DFT results

harmonic transition-state theory on RPBE//rev-vdW-DF2 run on Ir(CH2CHCH2)3(a) → Ir(CH2CHCH2)2(a) + CH2CHCH2(a) on Ir(211) precovered with 7.7 × 10¹⁴ NH/cm², slab area 1.82 × 10⁻¹⁴ cm² per cell (remark: may be too fast, as any rise to the separated fragments isn't counted) finished: log10 of the reaction probability per collision from the gas (300 °C, if the layer doesn't block it) = -29.2
harmonic transition-state theory on rev-vdW-DF2 run on cleavage of CH3CH(CH3)OH* into CH3C(CH3)OH* and H* on the (0001) face of ruthenium predosed with 1.9 chd per square nanometre, 1.59 nm² cell, chd: 1,3-cyclohexadiene (remark: this method missed its lab check on clean surfaces' barriers; any barrier to entering the layer is left out; may be too fast, as any rise to the separated fragments isn't counted) finished: log10 of the reaction probability per collision from the gas (300 °C, if the layer doesn't block it) = -4.1